DFT results

| Formula | Symmetry | Case | Method | Remark | Result | measured |
|---|---|---|---|---|---|---|
| orthorhombic ZnGaAlO4 | Imma, orthorhombic | In_{Zn}, 1 in 4 | HSE06 | doubtful | net spin magnetic moment per cell 0.499 Bohr magnetons; largest local magnetic moment (spin contribution) 0.159 Bohr magnetons | - |
| trigonal Sc2AuGaTe5 | P3m1, trigonal | Va_{Te}^× (site 3 of 5), 36-atom cell, from the pure elements | PET-OMAD-S (machine-learned potential) | doubtful: it includes the strain energy of another functional's geometry | E_form 1.5 eV | - |
| cubic AlAs | - | - | PBEsol | - | B0 72 GPa | bulk modulus 78.1 GPa |
| orthorhombic Ti2CrN3 | Immm, orthorhombic | Bi_{Ti}, 25% Bi | PBEsol | - | average DOS within approximately ±0.4 eV of the Fermi level 0.409 states/eV per atom; spin polarization around the Fermi energy -9.46 %; net spin magnetic moment per cell 4.339 Bohr magnetons; largest local magnetic moment (spin contribution) 2.157 Bohr magnetons | - |
| Hf4Se3S5 | Cm | sheet, 2 layers | r2SCAN+rVV10 | - | valence band maximum below the vacuum level 6.2 eV | - |
| orthorhombic CsAuSe | Cmcm, orthorhombic | Cs_{Au}^×, 24-atom cell, from the pure elements | PBE | - | E_form -0.2 eV | - |
| (010) orthorhombic ordered Ga0.5Al0.5Sb surface | Pmc2_1, orthorhombic | 15.0 Å film | r²SCAN | - | specific surface energy 0.6 J/m² | - |
| monoclinic AlGa2B3P6 | Cm, monoclinic | - | PBE | - | formation energy from the elements -0.2 eV per atom | - |
| orthorhombic Ta3CN2 | Amm2, orthorhombic | - | PET-MAD-S 1.6 (machine-learned potential) | - | cell volume per atom 12 Å3/atom | - |
| trigonal ordered In0.5Al0.5N | P3m1, trigonal | N_{Al}^×, 36-atom cell | PBEsol | - | mean outward displacement of first-shell atoms from the defect site 0.170 Å; largest displacement magnitude among host-lattice atoms 0.334 Å | - |
| CaCdCl4 | C2/m | sheet, 2 layers | PBE+D3(BJ) | - | calculated direct gap Eg,dir 3.980 eV | - |
| cubic Cs4NCl | P-43m, cubic | - | PBEsol | - | unit-cell edge length a 7.174 Å; ρ_calc 2.613 g/cm3; mean distance to the closest neighbouring atom 2.880 Å; mean bond length at the Cl site for 4-fold coordination 3.446 Å | - |
| (001) NaCl-type YSb surface | - | 12.2 Å film | PBEsol | - | specific surface energy 0.6 J/m² | - |
| orthorhombic Au3Bi | Pmmn, orthorhombic | - | PBE | - | unit-cell edge length a 4.672 Å; b 5.997 Å; unit-cell edge length c 6.151 Å; ρ_calc 15.41 g/cm3; mean distance to the closest neighbouring atom 2.937 Å; minimum nearest-neighbour distance 2.886 Å | - |
| (001) β-Co surface | - | 3.5 Å film | RPBE | - | average DOS within approximately ±0.2 eV of the Fermi level 1.064 states/eV per atom; spin polarization around the Fermi energy -71.16 %; largest local magnetic moment (spin contribution) 1.762 Bohr magnetons | - |
| (010) orthorhombic HfSnO4 surface | Cmmm, orthorhombic | 13.8 Å film | PBEsol | - | valence band maximum below the vacuum level 7.3 eV | - |
| Zr2O3Se | Pmm2 | Nb substituting for Zr (next to 6 O), 1 in 8 | PBE | - | unit-cell edge length a 3.934 Å; b 7.218 Å; unit-cell edge length c 7.647 Å; average bond length at the dopant site (6 nearest neighbors) 2.064 Å; change in average atomic volume -1.187 % | - |
| hcp Rh | P63/mmc | (0001) surface, 10.8 Å film | PBEsol | - | mean distance to the closest neighbouring atom 2.648 Å; separation of the film's two opposite outermost atomic planes 8.600 Å; minimum nearest-neighbour distance 2.643 Å | - |
| MnZnCl4 | C2/m | sheet, 2 layers | rVV10 | - | effective mass of electrons 0.90 m₀ | - |
| HfSiC2 | P3m1 | (11-20) surface, 8.3 Å film | PBEsol | - | calculated bandgap 1.2 eV | - |
| (010) orthorhombic MgHf2O5 surface | Cmcm, orthorhombic | 10.4 Å film | PBE | - | specific surface energy 1.7 J/m² | - |
| (10-11) rhombohedral RhCo surface | R-3m, rhombohedral | 4.5 Å film | PBE | - | work function 4.6 eV | - |
| AgAlSeTe | C2 | - | PET-OMat-S+D3(BJ) (machine-learned potential) | - | cell volume per atom 27 Å3/atom | - |
| monoclinic In3PAs2 | C2, monoclinic | - | LDA | - | B0 64 GPa | - |